Calculated properties

## reaction RuCp(CO)2* → RuCp(CO)* + CO* on Ru(10-15)
harmonic transition-state theory on RPBE//rev-vdW-DF2 results
base-10 logarithm of the forward reaction rate constant in s⁻¹ at 200 °C: 11.3
base-10 logarithm of the forward reaction rate constant in s⁻¹ at 300 °C: 11.5
base-10 logarithm of the forward reaction rate constant in s⁻¹ at 400 °C: 11.7
common logarithm of the rate constant of the back reaction in s⁻¹ per site, at 300 °C and unit coverages: 8.9

## the reaction AlHI2* → AlHI* + I* on Mo(110)
harmonic transition-state theory on optB88-vdW//rev-vdW-DF2 results
remark: the same calculation in rev-vdW-DF2 missed its lab check on barriers; a bond is so stretched that an adsorbate may be little more than its pieces
base-10 logarithm of the forward reaction rate constant in s⁻¹ at 200 °C: 10.9
base-10 logarithm of the forward reaction rate constant in s⁻¹ at 300 °C: 11.1
base-10 logarithm of the forward reaction rate constant in s⁻¹ at 400 °C: 11.3